Simulation summary

formula	system	functional	remark	result
clean Ru(0001)	band of the in-plane vibration of H bonded to three Ru (2 modes per cell) at the reacting site after the step Me* → CH2* + H* (earlier: Me is adsorbed alone), 1.0 nm² surface cell	rev-vdW-DF2	not checked against measurements; the product may have lower forms	IR intensity per cell with the field normal to the surface 0.1 km/mol
O dangling bond (backed by one Si) with added H near the interface of amorphous SiO2 on monolayer MoS2	0.5 Å into the a-SiO2 from interface 1	HISS	one site in one model; includes a wider rearrangement of the stack; the defect moves or rebonds away from this site; a lower structure may be missing; the same calculation in HSE06 missed its lab check	binding energy E_b referenced to an isolated H atom, positive for a bound state, with the defect charge unchanged at 0 5.41 eV; energy to remove the bound H as a free atom, with E_F at the VBM of monolayer MoS2 4.09 eV
θ-TaN(0001), with a full layer of NH in the places of the next N	Cl atom (in ClMoO2; bonded to Mo; accepting 2 H bonds from N) of the adsorbed product of the step N-H* + MoO2Cl2 → N-MoO2Cl* + HCl, coverage 1.12 per nm²	PBEsol ΔSCF on r2SCAN+rVV10 geometries	its lab check passed, but had no case like this; an idealized termination; the program warned about the relaxation's electronic state; the slab is probably too thin, so it may be 0.4 eV off; the product may have lower forms	Cl 2p3/2 core-level binding energy relative to E_F (calibrated against one experimental peak) 199.17 eV
elementary step AlBrCl2* → AlBrCl* + Cl* on D0₂₃-type ZrAl3(110) with Al termination	-	optB88-vdW//rev-vdW-DF2	the same calculation in rev-vdW-DF2 missed its lab check	activation energy from the adsorbed reactant 0.13 eV; saddle-point energy with respect to the gaseous reactant -2.12 eV